Computed values

r2SCAN run on Mg2AuAg (Fm-3m) finished: formation energy = -0.44 eV atom⁻¹
r2SCAN run on intermetallic ZrTa₂Rh₉ (P-3m1) finished: formation energy = -0.69 eV atom⁻¹
PET-OMat-S (machine-learned potential) run on Ti4Si2CN (P-3m1) finished: formation energy = -1.03 eV atom⁻¹
RPA@r2SCAN run on NbAu (P4/mmm) finished: formation energy = -0.10 eV atom⁻¹
LDA run on GaCsS₂-mC16 (remark: doubtful: it includes the strain energy of another functional's geometry) finished: formation energy = -1.14 eV atom⁻¹
r2SCAN run on MgZn2O3 (Cc) finished: formation energy = -2.03 eV atom⁻¹
optPBE-vdW run on TaNbS₂ (tantalum niobium sulfide) (P-31m) finished: formation energy = -0.91 eV atom⁻¹
LDA run on Cd3Hg2SeTe4 (R3m) (remark: doubtful: it includes the strain energy of another functional's geometry) finished: formation energy = -0.28 eV atom⁻¹
r2SCAN run on Y₃Sb₂Te (P-3m1) finished: formation energy = -1.51 eV atom⁻¹
HSE06 run on intermetallic HfZrBi (I4/mmm) finished: formation energy = -0.28 eV atom⁻¹
LDA run on SnWS₄ (tin tungsten sulfide) (Cm) finished: formation energy = -0.46 eV atom⁻¹
PBEsol run on Sn₂GeSi₅ (Cmm2) finished: formation energy = 0.10 eV atom⁻¹